harmonic transition-state theory on rev-vdW-DF2 run on CO2* dissociation to CO* + O* on O/Ru(0001) with an initial coverage of 9.8 O atoms/nm², A = 1.02 nm² (remark: this method missed its lab check on clean surfaces' barriers) finished: log10 of the forward rate constant in s⁻¹ (200 °C) = 2.9, log10 of the forward rate constant in s⁻¹ (300 °C) = 4.3, log10 of the forward rate constant in s⁻¹ (400 °C) = 5.2, log10 of the backward rate constant in s⁻¹ (300 °C, per site at unit coverages) = 1.6, log10 of the reaction probability per collision from the gas (300 °C, if the layer doesn't block it) = -8.2
harmonic transition-state theory on RPBE//rev-vdW-DF2 run on SiHI2* → SiHI* + I* on Mo(111) (remark: the saddle is mainly another motion than the bond's breaking; a reactant or product has no intact minimum; further bonds break past the saddle) finished: log10 of the forward rate constant in s⁻¹ (200 °C) = 11.6, log10 of the forward rate constant in s⁻¹ (300 °C) = 11.7, log10 of the forward rate constant in s⁻¹ (400 °C) = 11.8